rhombohedral CuNiS2 (R3m, #160)
functional: PBEsol
density ρ: 5.30 g/cm³
energy relative to competing phases: 71 meV atom⁻¹
N(EF): 0.53 per eV per atom

NaTl3S2 (Pmc21)
functional: r2SCAN+rVV10
volume per atom: 27 A^3/atom

Ni2ZrAl (Fm-3m)
functional: r2SCAN
density ρ: 6.95 g/cm³
energy relative to competing phases: 31 meV atom⁻¹
crystal binding energy relative to isolated atoms: 5.25 eV atom⁻¹
N(EF): 0.78 per eV per atom

orthorhombic YSi3 (Cmcm, #63)
functional: r2SCAN
density ρ: 3.78 g/cm³
energy relative to competing phases: 142 meV atom⁻¹
crystal binding energy relative to isolated atoms: 4.87 eV atom⁻¹
N(EF): 0.30 per eV per atom

hexagonal Nb5N6 (P63/mcm, #193), Ag at infinite dilution
functional: r2SCAN
Ag solution enthalpy: 2.49 eV
heat of solution of silver at its solubility limit: 2.49 eV
volume change per Ag solute atom: 3.9 Å^3

Ti3VO (Pm-3m)
functional: r2SCAN
shear modulus G: 87 GPa
elastic modulus (E): 222 GPa

cubic Ti4Ni2O (Fd-3m, #227)
functional: r2SCAN
shear modulus G: 100 GPa
elastic modulus (E): 251 GPa
observed: Ti4Ni2O (phase not stated): Young's modulus = 261.9 GPa (reaction phase in brazed joint, nanoindentation)

monoclinic FeV2S4 (C2/m, #12)
functional: r2SCAN
net spin moment: 0.0 μB per atom

Ag2CuPTe4 (I-4), interstitial N
functional: a hydrogen-like model (on r2SCAN+rVV10's band mass)
remark: a hydrogen-like estimate
defect acceptor level above the valence band edge: 0.02 eV
ionization energy of the deepest defect level, measured from the nearer band edge: 0.02 eV

monoclinic Sr3CaAg4 (Pm, #6), neutral Va_Sr defect, Sr-rich conditions
functional: r2SCAN
formation energy: 1.8 eV

CaV3O8 (P21/m)
functional: r2SCAN+U
volume per atom: 14 A^3/atom

wurtzite MgS
functional: r2SCAN
computed minimum direct band gap: 4.15 eV